Relaxed structures from a DFT study of these cases:
- P on Si's site with added H near the interface of SiO2 on Si0.75Ge0.25(001) strained to Si
- P on Si's site near the interface of SiO2 on Si0.75Ge0.25(001) strained to Si

They can include metastable forms and reference structures, such as a clean host or a free molecule. Learned potentials proposed many of the starting structures, and made any amorphous part.

A periodic cell (Ge20H7O69PSi112), relaxed in r2SCAN:
209
Lattice="10.8886 0 0 0 10.8886 0 0.5327 0.1803 30.2467" pbc="T T T"
O 8.332 2.703 0.245
O 2.819 8.193 0.153
Si 4.41 4.113 0.635
Si 1.663 7.097 0.598
Si 3.941 9.314 0.629
Si 1.288 1.276 0.712
Si 9.148 9.1 0.748
Si 7.253 1.561 0.761
Si 9.448 3.773 0.832
Si 7.46 7.373 0.761
Si 2.819 5.411 1.846
Si 5.586 8.199 1.941
Si 2.832 0.033 1.972
Si 8.329 5.517 1.966
Si 0.1 8.197 1.968
Si 5.687 2.764 2.052
Si 8.293 10.845 2.094
Si 0.051 2.604 2.176
Si 4.221 1.397 3.326
Si 1.506 4.066 3.316
Si 4.209 6.772 3.259
Si 1.475 9.547 3.345
Si 7.006 4.145 3.395
Si 9.707 6.796 3.378
Si 6.855 9.546 3.408
Si 9.616 1.274 3.517
Si 2.878 2.754 4.707
Ge 5.54 5.441 4.739
Si 2.875 8.165 4.657
Si 8.297 8.175 4.706
Si 8.314 2.749 4.78
Ge 0.15 5.404 4.766
Ge 0.126 10.815 4.837
Ge 5.513 10.904 4.794
Ge 1.522 1.388 6.148
Si 4.195 4.073 6.147
Ge 1.548 6.825 6.141
Ge 6.941 6.836 6.148
Si 4.157 9.493 6.146
Ge 6.936 1.403 6.181
Si 9.665 4.052 6.181
Si 9.612 9.464 6.179
Si 5.543 2.753 7.545
Si 2.894 5.44 7.549
Si 8.303 5.425 7.519
Si 11.004 8.149 7.528
Si 5.538 8.185 7.542
Si 2.843 10.866 7.534
Si 8.293 10.858 7.539
Si 11.017 2.713 7.559
Si 9.642 1.332 8.902
Si 4.183 1.377 8.871
Si 1.53 4.06 8.882
Si 6.935 4.087 8.89
Si 4.224 6.813 8.948
Si 9.64 6.802 8.877
Si 1.478 9.504 8.891
Si 6.92 9.518 8.904
Si 8.281 2.715 10.232
Ge 11.004 5.4 10.229
Si 8.267 8.129 10.247
Si 2.881 2.732 10.276
Ge 5.637 5.46 10.347
Si 2.837 8.189 10.29
Ge 11.007 10.848 10.312
Ge 5.519 10.901 10.265
Si 9.662 4.016 11.595
Si 9.569 9.468 11.644
Ge 1.535 1.37 11.702
Ge 6.882 1.421 11.691
Si 4.223 4.076 11.68
Ge 1.483 6.769 11.688
Si 4.167 9.555 11.684
Ge 7.101 6.759 11.836
Si 11.016 2.742 13.033
Si 10.921 8.123 13.028
Si 5.579 8.22 12.966
Si 8.22 10.839 12.983
Si 2.921 5.435 13.067
Si 2.862 10.892 13.128
Si 5.517 2.783 13.153
Si 8.569 5.203 13.293
H 9.611 4.346 14.14
Si 9.585 1.316 14.252
Si 1.414 9.445 14.34
Si 1.548 4.071 14.387
Si 4.269 6.91 14.358
Si 6.866 9.537 14.402
Si 6.922 4.109 14.543
P 9.662 6.878 14.54
Si 4.176 1.414 14.564
Si 10.887 10.789 15.585
Si 8.342 2.646 15.732
Si 2.818 8.176 15.704
Ge 11.111 5.438 15.824
Ge 5.75 5.757 15.835
Si 8.276 8.263 15.791
Si 3.018 2.99 15.939
Ge 5.591 10.924 15.911
O 1.058 0.935 16.29
Si 10.042 3.655 16.98
Si 4.201 4.615 17.083
Si 1.826 6.617 17.139
Si 3.972 9.622 17.098
Si 9.44 9.778 17.11
Si 7.301 1.155 17.183
Si 0.795 2.051 17.438
O 2.307 2.656 17.446
Ge 6.963 7.172 17.481
O 3.013 5.611 17.654
O 8.357 10.88 17.682
H 3.045 10.54 17.819
O 5.019 3.983 18.342
H 9.665 4.021 18.356
O 10.007 8.968 18.417
O 6.792 2.001 18.487
O 1.125 7.238 18.469
Si 5.369 8.576 18.604
O 11.171 1.247 18.749
Si 6.314 3.415 19.115
O 7.547 4.48 19.146
O 9.603 6.425 19.197
Si 10.641 7.683 19.187
Si 8.021 6.029 19.38
O 5.952 9.873 19.449
O 4.804 7.534 19.751
Si 10.907 1.268 20.342
O 5.832 3.152 20.619
O 9.32 1.212 20.718
O 11.036 8.157 20.68
O 0.664 2.635 20.878
Si 5.64 10.435 20.944
O 4.647 0.817 20.998
O 7.751 6.334 20.965
O 0.69 10.804 20.951
O 3.248 2.99 21.247
Si 4.581 7.684 21.357
Si 4.708 2.368 21.468
O 1.586 4.996 21.617
Si 10.927 9.473 21.615
O 7.031 10.925 21.576
O 3.053 7.281 21.693
Si 8.587 0.286 21.843
Si 1.769 3.377 21.786
O 4.931 9.22 21.76
O 9.346 9.745 21.862
O 5.533 6.697 22.202
Si 7.027 6.123 22.408
Si 2.334 6.101 22.535
O 6.991 4.565 22.87
O 5.207 2.541 23.002
O 0.781 9.21 23.015
O 8.735 0.997 23.278
O 1.491 2.858 23.287
O 3.469 5.271 23.338
O 1.345 6.734 23.637
O 7.728 6.978 23.592
Si 6.202 3.516 23.835
H 1.944 3.261 24.035
Si 0.671 8.096 24.179
O 10.029 7.772 24.495
Si 8.085 1.223 24.733
O 7.199 2.578 24.69
O 5.335 4.386 24.891
Si 3.911 5.137 24.878
Si 8.593 7.234 24.936
O 7.184 10.811 25.139
O 2.741 4.215 25.532
O 1.38 8.64 25.505
O 4.028 6.589 25.562
O 8.736 5.828 25.744
O 9.315 1.444 25.759
O 7.954 8.376 25.9
O 5.435 8.837 25.944
Si 6.88 9.567 26.146
H 2.833 10.625 26.101
O 0.755 2.699 26.385
Si 4.537 7.675 26.654
Si 2.148 9.459 26.668
Si 2.03 3.58 26.839
Si 10.153 2.247 26.876
O 9.356 3.623 27.217
Si 8.97 5.203 27.222
O 3.249 8.422 27.295
O 3.114 2.634 27.569
O 5.286 4.165 27.649
O 6.923 10.196 27.644
O 1.625 4.801 27.806
O 5.396 6.847 27.761
O 1.083 9.971 27.776
O 10.179 6.045 27.929
O 5.366 1.457 27.968
O 10.349 1.205 28.11
O 7.599 5.377 28.05
Si 4.566 2.833 28.248
Si 6.017 5.458 28.328
Si 6.151 0.244 28.717
Si 0.579 5.544 28.785
Si 11.019 10.78 28.803
O 9.912 9.758 29.415
O 1.381 6.745 29.51
O 5.102 10.203 29.533
H 7.711 7.321 29.572
O 7.221 0.945 29.697
O 4.418 3.128 29.835
O 10.919 4.461 29.844
O 5.765 5.373 29.934
H 2.348 2.404 29.975
O 0.964 0.346 30.106

A periodic cell (Ge20H7O69PSi112, charge +1, net moment 1 μB), relaxed in r2SCAN:
209
Lattice="10.8886 0 0 0 10.8886 0 0.5327 0.1803 30.2467" pbc="T T T"
O 2.832 8.194 0.142
O 8.346 2.708 0.24
Si 4.421 4.119 0.631
Si 1.671 7.102 0.579
Si 3.947 9.32 0.615
Si 1.293 1.278 0.701
Si 7.47 7.372 0.742
Si 9.156 9.099 0.731
Si 7.266 1.568 0.75
Si 9.462 3.777 0.823
Si 2.829 5.417 1.832
Si 0.113 8.202 1.949
Si 5.598 8.202 1.92
Si 2.841 0.037 1.957
Si 5.703 2.771 2.043
Si 8.341 5.521 1.95
Si 8.309 10.848 2.077
Si 0.068 2.61 2.167
Si 4.224 6.775 3.238
Si 4.236 1.399 3.305
Si 1.525 4.07 3.302
Si 1.488 9.549 3.326
Si 7.024 4.149 3.381
Si 9.725 6.798 3.355
Si 6.872 9.546 3.385
Si 9.634 1.273 3.499
Si 2.893 8.169 4.631
Si 2.9 2.756 4.687
Ge 0.165 5.404 4.742
Ge 5.556 5.445 4.72
Si 8.322 8.18 4.68
Si 8.335 2.751 4.759
Ge 0.144 10.815 4.82
Ge 5.53 10.906 4.766
Ge 1.546 1.387 6.122
Si 4.218 4.071 6.13
Ge 1.566 6.826 6.105
Ge 6.975 6.833 6.115
Si 4.178 9.495 6.116
Ge 6.954 1.404 6.151
Si 9.691 4.047 6.158
Si 9.632 9.465 6.162
Si 0.154 2.708 7.534
Si 5.571 2.75 7.525
Si 2.902 5.439 7.515
Si 8.331 5.42 7.49
Si 0.143 8.144 7.5
Si 5.578 8.19 7.492
Si 2.869 10.87 7.506
Si 8.314 10.871 7.512
Si 4.208 1.376 8.848
Si 9.677 6.783 8.847
Si 9.67 1.334 8.884
Si 1.546 4.057 8.859
Si 6.984 4.069 8.868
Si 4.257 6.818 8.873
Si 1.507 9.5 8.855
Si 6.932 9.537 8.867
Si 2.908 2.735 10.249
Si 8.322 2.704 10.243
Ge 11.031 5.392 10.228
Si 2.91 8.201 10.221
Si 8.318 8.16 10.176
Ge 5.62 5.428 10.267
Ge 11.025 10.829 10.28
Ge 5.542 10.908 10.254
Ge 1.563 1.349 11.649
Si 9.705 4.004 11.631
Ge 1.599 6.759 11.591
Si 9.599 9.448 11.629
Ge 6.919 1.401 11.687
Si 4.264 4.059 11.662
Ge 7.013 6.851 11.672
Si 4.188 9.558 11.668
Si 11.031 8.081 12.91
Si 11.065 2.683 13.021
Si 2.965 5.424 13.038
Si 8.37 5.371 12.993
Si 5.576 8.233 12.991
Si 8.24 10.808 12.987
Si 5.573 2.791 13.144
Si 2.872 10.897 13.125
Si 9.607 1.291 14.241
P 9.939 6.526 14.156
Si 1.643 3.99 14.341
Si 1.4 9.436 14.323
Si 4.282 6.894 14.363
Si 6.83 9.582 14.43
Si 7.001 4.176 14.499
Si 4.202 1.437 14.56
H 8.991 7.486 15.336
Si 10.858 10.756 15.605
Si 8.373 2.677 15.673
Ge 0.307 5.338 15.726
Si 2.832 8.203 15.676
Ge 5.774 5.765 15.85
Ge 5.58 10.965 15.93
Si 3.056 2.968 15.955
Si 8.002 8.455 16.075
O 1.036 0.908 16.295
Si 10.067 3.644 16.945
Si 4.191 4.639 17.091
Si 1.803 6.648 17.068
Si 3.925 9.678 17.098
Si 7.287 1.256 17.176
Si 9.372 9.886 17.209
O 2.312 2.629 17.435
Si 0.801 2.022 17.451
O 2.978 5.639 17.595
Ge 6.786 7.199 17.625
H 2.956 10.613 17.73
O 8.425 0.227 17.763
H 9.633 4.14 18.261
O 1.022 7.256 18.349
O 6.716 2.123 18.421
O 4.972 4.113 18.414
O 9.978 9.068 18.49
Si 5.197 8.597 18.685
O 11.194 1.238 18.771
Si 6.273 3.496 19.148
O 7.529 4.534 19.185
O 9.54 6.499 19.185
Si 10.607 7.732 19.177
Si 7.976 6.088 19.439
O 5.869 9.865 19.497
O 4.562 7.605 19.822
Si 10.921 1.26 20.37
O 5.818 3.155 20.637
O 9.333 1.192 20.73
O 11.083 8.158 20.657
O 0.662 2.64 20.888
O 7.74 6.386 21.021
Si 5.623 10.432 21.007
O 0.715 10.802 20.98
O 4.645 0.822 21.053
O 3.239 2.998 21.261
Si 4.49 7.715 21.446
Si 4.696 2.379 21.501
O 1.572 5.002 21.649
Si 10.957 9.456 21.626
O 7.048 10.897 21.573
Si 1.761 3.381 21.808
O 2.978 7.333 21.848
O 4.924 9.23 21.849
Si 8.602 0.259 21.853
O 9.371 9.722 21.859
O 5.477 6.678 22.182
Si 6.976 6.144 22.443
Si 2.286 6.089 22.615
O 6.978 4.578 22.874
O 5.197 2.559 23.029
O 0.803 9.161 23.022
O 8.743 0.97 23.287
O 1.482 2.846 23.302
O 3.448 5.255 23.372
O 7.626 7.004 23.645
O 1.275 6.67 23.724
Si 6.207 3.527 23.852
H 1.944 3.229 24.055
Si 0.626 8.071 24.205
O 9.96 7.803 24.446
Si 8.087 1.215 24.737
O 7.215 2.58 24.682
O 5.351 4.401 24.912
Si 3.914 5.128 24.906
Si 8.553 7.247 24.952
O 7.175 10.81 25.14
O 1.302 8.614 25.548
O 2.76 4.185 25.551
O 4.018 6.587 25.577
O 8.738 5.836 25.741
O 9.311 1.436 25.768
O 7.943 8.379 25.943
O 5.424 8.844 25.948
H 2.8 10.599 26.034
Si 6.868 9.573 26.154
O 0.75 2.693 26.391
Si 4.525 7.684 26.659
Si 2.124 9.457 26.657
Si 10.146 2.249 26.88
Si 2.025 3.57 26.851
O 9.35 3.628 27.213
Si 8.963 5.207 27.218
O 3.233 8.432 27.288
O 3.097 2.625 27.602
O 6.918 10.209 27.648
O 5.256 4.183 27.655
O 1.619 4.809 27.794
O 5.383 6.863 27.773
O 1.099 10.008 27.783
O 10.166 6.048 27.938
O 5.372 1.476 27.964
O 7.585 5.378 28.037
O 10.337 1.22 28.125
Si 4.557 2.84 28.255
Si 6.006 5.469 28.325
Si 6.15 0.261 28.713
Si 0.578 5.551 28.775
Si 11.015 10.793 28.804
O 9.915 9.754 29.401
O 1.384 6.753 29.498
O 5.098 10.223 29.529
H 7.724 7.315 29.554
O 7.223 0.954 29.696
O 4.427 3.126 29.847
O 10.938 4.466 29.844
O 5.773 5.38 29.936
H 2.352 2.395 29.955
O 0.941 0.35 30.126

A periodic cell (Ge20H7O69PSi112, charge +1, net moment 1 μB), relaxed in r2SCAN:
209
Lattice="10.8886 0 0 0 10.8886 0 0.5327 0.1803 30.2467" pbc="T T T"
O 8.337 2.703 0.248
O 2.824 8.19 0.157
Si 4.409 4.11 0.627
Si 1.666 7.095 0.592
Si 3.944 9.313 0.627
Si 1.287 1.271 0.705
Si 7.459 7.369 0.748
Si 9.147 9.095 0.735
Si 7.257 1.561 0.755
Si 9.454 3.772 0.83
Si 2.82 5.408 1.84
Si 5.59 8.194 1.935
Si 2.832 0.032 1.966
Si 5.687 2.763 2.045
Si 8.327 5.516 1.957
Si 0.099 8.195 1.959
Si 8.297 10.84 2.085
Si 0.057 2.601 2.173
Si 4.211 6.767 3.249
Si 4.222 1.395 3.316
Si 1.511 4.062 3.311
Si 1.474 9.545 3.335
Si 7.006 4.143 3.386
Si 9.706 6.795 3.366
Si 6.861 9.54 3.399
Si 9.62 1.267 3.507
Si 2.875 8.162 4.641
Si 2.882 2.749 4.702
Ge 0.145 5.398 4.749
Ge 5.538 5.436 4.732
Si 8.303 8.174 4.701
Si 8.316 2.745 4.766
Ge 0.126 10.809 4.832
Ge 5.513 10.898 4.776
Ge 1.524 1.382 6.138
Si 4.198 4.067 6.146
Ge 1.542 6.821 6.114
Ge 6.946 6.828 6.134
Si 4.157 9.489 6.127
Ge 6.935 1.397 6.16
Si 9.668 4.043 6.167
Si 9.616 9.461 6.182
Si 5.552 2.741 7.536
Si 11.016 2.705 7.548
Si 2.871 5.433 7.528
Si 8.307 5.415 7.504
Si 11.017 8.139 7.52
Si 5.54 8.179 7.516
Si 2.849 10.861 7.519
Si 8.29 10.867 7.529
Si 9.643 1.334 8.902
Si 4.184 1.37 8.86
Si 1.516 4.053 8.878
Si 6.959 4.064 8.881
Si 4.203 6.814 8.902
Si 9.655 6.779 8.86
Si 1.495 9.495 8.881
Si 6.905 9.527 8.88
Si 8.293 8.152 10.188
Si 2.879 2.726 10.26
Si 8.298 2.708 10.266
Ge 5.572 5.411 10.268
Ge 11.003 5.39 10.252
Si 2.864 8.189 10.285
Ge 11.007 10.829 10.288
Ge 5.51 10.897 10.266
Si 9.583 9.45 11.63
Ge 1.536 1.349 11.669
Ge 6.881 1.402 11.692
Si 9.677 4.009 11.661
Si 4.22 4.053 11.679
Ge 1.518 6.764 11.666
Ge 6.97 6.826 11.656
Si 4.178 9.553 11.709
Si 11.052 2.696 13.044
Si 8.298 5.357 12.998
Si 10.911 8.061 12.995
Si 5.606 8.23 13.015
Si 8.239 10.828 12.967
Si 2.933 5.428 13.06
Si 2.827 10.879 13.146
Si 5.526 2.768 13.155
Si 9.585 1.305 14.251
P 9.602 6.672 14.335
Si 1.586 4.036 14.385
Si 4.274 6.899 14.365
Si 1.346 9.421 14.355
Si 6.988 9.504 14.444
Si 6.945 4.151 14.507
Si 4.191 1.389 14.572
Si 10.825 10.774 15.629
Si 8.348 2.676 15.69
Ge 11.084 5.406 15.736
Si 2.814 8.194 15.678
Ge 5.766 5.78 15.865
Si 8.439 8.163 15.866
Ge 5.631 10.885 15.9
Si 3.048 2.976 15.974
O 1.019 0.914 16.305
H 9.924 8.078 16.32
Si 10.047 3.656 16.958
Si 4.162 4.673 17.119
Si 1.75 6.669 17.071
Si 3.978 9.621 17.088
Si 7.237 1.25 17.172
Si 9.342 9.907 17.261
Si 0.789 2.041 17.453
O 2.308 2.629 17.454
Ge 6.997 7.207 17.522
O 2.912 5.639 17.599
O 8.334 0.19 17.796
H 3.062 10.578 17.768
H 9.614 4.09 18.296
O 6.638 2.131 18.394
O 4.938 4.157 18.45
O 1.018 7.344 18.352
Si 5.369 8.604 18.617
O 9.877 9.08 18.566
O 11.154 1.249 18.761
Si 6.243 3.507 19.146
O 7.521 4.517 19.171
O 9.587 6.471 19.214
Si 10.596 7.752 19.203
Si 8.014 6.057 19.427
O 5.933 9.909 19.448
O 4.812 7.545 19.745
Si 10.906 1.281 20.363
O 5.815 3.162 20.642
O 9.321 1.217 20.735
O 11.082 8.18 20.679
O 0.661 2.659 20.865
O 4.651 0.823 21.027
O 7.767 6.354 21.008
Si 5.641 10.443 20.963
O 0.706 10.827 20.97
O 3.237 2.985 21.273
Si 4.581 7.683 21.359
Si 4.698 2.373 21.502
O 1.588 5.009 21.612
Si 10.953 9.488 21.634
O 7.044 10.911 21.578
O 3.053 7.284 21.683
Si 1.757 3.391 21.795
O 4.938 9.216 21.761
Si 8.596 0.283 21.861
O 9.369 9.748 21.872
O 5.527 6.685 22.193
Si 7.019 6.127 22.441
Si 2.336 6.107 22.537
O 6.994 4.565 22.885
O 5.207 2.545 23.027
O 0.805 9.219 23.032
O 8.731 0.998 23.291
O 1.451 2.876 23.29
O 3.47 5.274 23.337
O 1.351 6.739 23.64
O 7.69 6.99 23.63
Si 6.206 3.522 23.858
H 1.907 3.265 24.045
Si 0.669 8.095 24.188
O 10.018 7.771 24.461
Si 8.084 1.224 24.749
O 7.203 2.582 24.71
O 5.336 4.4 24.903
Si 3.907 5.142 24.881
Si 8.594 7.241 24.951
O 7.182 10.811 25.147
O 2.739 4.213 25.528
O 1.353 8.62 25.533
O 4.017 6.595 25.562
O 9.314 1.439 25.773
O 8.749 5.833 25.751
O 7.977 8.386 25.922
O 5.449 8.827 25.941
H 2.817 10.617 26.07
Si 6.886 9.565 26.153
O 0.754 2.697 26.383
Si 4.538 7.677 26.652
Si 2.146 9.459 26.667
Si 2.03 3.578 26.836
Si 10.156 2.248 26.883
O 9.36 3.625 27.226
Si 8.973 5.204 27.228
O 3.258 8.435 27.295
O 3.112 2.632 27.568
O 5.286 4.162 27.651
O 6.923 10.193 27.652
O 1.625 4.8 27.803
O 5.391 6.843 27.761
O 1.098 9.983 27.787
O 10.177 6.046 27.944
O 5.365 1.455 27.968
O 10.356 1.213 28.123
O 7.598 5.377 28.052
Si 4.563 2.83 28.245
Si 6.016 5.457 28.325
Si 6.151 0.245 28.717
Si 0.583 5.543 28.784
Si 11.02 10.781 28.805
O 9.91 9.752 29.406
O 1.388 6.745 29.507
O 5.105 10.207 29.54
H 7.706 7.317 29.561
O 7.222 0.948 29.696
O 4.413 3.123 29.835
O 10.934 4.462 29.853
O 5.765 5.372 29.934
H 2.342 2.389 29.956
O 0.947 0.335 30.128

A periodic cell (Ge20H7O69PSi112, charge +2), relaxed in r2SCAN:
209
Lattice="10.8886 0 0 0 10.8886 0 0.5327 0.1803 30.2467" pbc="T T T"
O 2.828 8.194 0.143
O 8.349 2.703 0.244
Si 4.417 4.117 0.611
Si 1.665 7.102 0.56
Si 3.947 9.321 0.597
Si 1.286 1.271 0.678
Si 7.264 1.564 0.736
Si 7.463 7.365 0.726
Si 9.148 9.096 0.711
Si 9.465 3.777 0.81
Si 2.828 5.417 1.827
Si 2.838 0.038 1.947
Si 8.337 5.52 1.946
Si 0.106 8.204 1.944
Si 5.597 8.2 1.913
Si 5.697 2.77 2.036
Si 8.31 10.844 2.075
Si 0.077 2.611 2.158
Si 4.221 6.776 3.224
Si 4.234 1.397 3.291
Si 1.524 4.072 3.292
Si 9.721 6.798 3.346
Si 1.487 9.55 3.309
Si 7.021 4.146 3.366
Si 6.871 9.543 3.375
Si 9.634 1.277 3.482
Si 2.891 8.17 4.633
Si 2.898 2.756 4.686
Ge 0.164 5.406 4.739
Ge 5.556 5.451 4.716
Si 8.319 8.18 4.684
Si 8.332 2.753 4.76
Ge 0.143 10.815 4.816
Ge 5.528 10.909 4.761
Ge 1.545 1.385 6.113
Ge 6.953 1.399 6.143
Si 4.223 4.072 6.117
Ge 1.563 6.824 6.1
Ge 6.973 6.829 6.113
Si 4.18 9.498 6.108
Si 9.692 4.048 6.15
Si 9.634 9.467 6.156
Si 0.152 2.707 7.536
Si 5.57 2.752 7.526
Si 2.905 5.441 7.515
Si 8.332 5.419 7.496
Si 0.146 8.145 7.505
Si 5.574 8.192 7.498
Si 2.871 10.873 7.509
Si 8.314 10.873 7.518
Si 4.211 1.376 8.846
Si 9.679 6.784 8.845
Si 9.675 1.331 8.884
Si 1.555 4.051 8.851
Si 6.988 4.062 8.867
Si 4.261 6.812 8.873
Si 1.515 9.5 8.853
Si 6.934 9.534 8.866
Ge 11.038 5.393 10.231
Si 2.913 8.202 10.232
Si 8.319 8.156 10.184
Si 2.91 2.734 10.26
Si 8.325 2.701 10.252
Ge 5.626 5.428 10.271
Ge 11.03 10.828 10.284
Ge 5.546 10.91 10.259
Si 9.723 3.993 11.626
Ge 1.618 6.74 11.589
Si 9.611 9.439 11.629
Ge 1.574 1.336 11.651
Ge 6.929 1.391 11.693
Si 4.279 4.051 11.662
Ge 7.023 6.841 11.677
Si 4.204 9.552 11.673
Si 11.032 8.06 12.922
Si 11.071 2.672 13.028
Si 2.979 5.418 13.049
Si 8.391 5.37 13.003
Si 5.59 8.226 13.002
Si 8.249 10.794 12.995
Si 2.881 10.889 13.134
Si 5.586 2.787 13.151
P 9.965 6.502 14.138
Si 9.612 1.28 14.245
Si 1.655 3.978 14.337
Si 1.41 9.423 14.326
Si 4.294 6.89 14.373
Si 6.848 9.567 14.448
Si 7.014 4.173 14.505
Si 4.212 1.433 14.562
H 9.012 7.483 15.472
Si 10.86 10.745 15.611
Si 8.382 2.672 15.677
Ge 0.313 5.337 15.721
Si 2.844 8.201 15.682
Ge 5.788 5.765 15.859
Ge 5.588 10.961 15.931
Si 3.063 2.965 15.965
Si 8.011 8.441 16.11
O 1.036 0.908 16.286
Si 10.077 3.64 16.945
Si 4.201 4.637 17.102
Si 1.809 6.647 17.072
Si 3.926 9.685 17.101
Si 7.29 1.257 17.182
Si 9.373 9.886 17.23
O 2.317 2.622 17.436
Si 0.805 2.013 17.456
O 2.985 5.638 17.591
Ge 6.773 7.203 17.652
H 2.949 10.628 17.706
O 8.432 0.235 17.77
H 9.642 4.155 18.253
O 1.017 7.25 18.343
O 6.712 2.127 18.415
O 4.98 4.12 18.425
O 9.988 9.073 18.505
Si 5.18 8.602 18.7
O 11.194 1.223 18.768
Si 6.279 3.496 19.159
O 7.537 4.53 19.186
O 9.538 6.501 19.181
Si 10.609 7.729 19.186
Si 7.978 6.084 19.45
O 5.863 9.864 19.504
O 4.529 7.615 19.825
Si 10.925 1.25 20.372
O 5.826 3.146 20.644
O 9.336 1.184 20.727
O 11.09 8.148 20.663
O 0.669 2.633 20.876
O 7.744 6.384 21.027
Si 5.621 10.43 21.018
O 0.719 10.793 20.981
O 4.643 0.82 21.062
O 3.243 3.004 21.252
Si 4.695 2.377 21.506
Si 4.477 7.716 21.453
O 1.567 4.997 21.649
Si 10.96 9.449 21.631
O 7.049 10.892 21.577
Si 1.763 3.377 21.802
Si 8.605 0.253 21.853
O 2.968 7.334 21.86
O 4.922 9.226 21.858
O 9.373 9.715 21.858
O 5.47 6.67 22.168
Si 6.968 6.141 22.444
Si 2.279 6.082 22.618
O 6.974 4.577 22.875
O 5.19 2.559 23.034
O 0.801 9.152 23.03
O 8.749 0.966 23.285
O 1.486 2.834 23.293
O 3.448 5.249 23.368
O 7.609 7.006 23.647
O 1.271 6.659 23.734
Si 6.206 3.525 23.854
H 1.954 3.215 24.044
Si 0.619 8.06 24.208
O 9.953 7.791 24.445
Si 8.087 1.212 24.732
O 7.215 2.577 24.681
O 5.352 4.4 24.916
Si 3.915 5.126 24.9
Si 8.544 7.242 24.948
O 7.175 10.807 25.135
O 2.76 4.184 25.548
O 4.017 6.585 25.573
O 1.287 8.601 25.558
O 8.723 5.828 25.737
O 9.307 1.43 25.77
O 7.939 8.372 25.945
O 5.42 8.847 25.945
H 2.789 10.592 26.022
Si 6.867 9.569 26.144
O 0.746 2.691 26.388
Si 4.522 7.684 26.651
Si 2.12 9.45 26.651
Si 2.023 3.566 26.84
Si 10.143 2.247 26.874
O 9.348 3.625 27.219
Si 8.957 5.202 27.21
O 3.232 8.43 27.288
O 3.092 2.619 27.597
O 6.921 10.204 27.643
O 5.252 4.183 27.654
O 1.621 4.802 27.794
O 5.383 6.865 27.77
O 1.106 10.004 27.791
O 10.161 6.046 27.929
O 5.374 1.478 27.96
O 7.585 5.374 28.044
O 10.339 1.222 28.127
Si 4.552 2.838 28.242
Si 6.005 5.471 28.313
Si 6.151 0.259 28.696
Si 0.575 5.551 28.757
Si 11.011 10.79 28.793
O 9.905 9.749 29.389
O 1.378 6.755 29.487
H 7.715 7.308 29.54
O 5.097 10.225 29.52
O 7.22 0.948 29.692
O 4.417 3.121 29.841
O 10.939 4.475 29.842
H 2.341 2.376 29.92
O 5.769 5.382 29.93
O 0.919 0.336 30.137
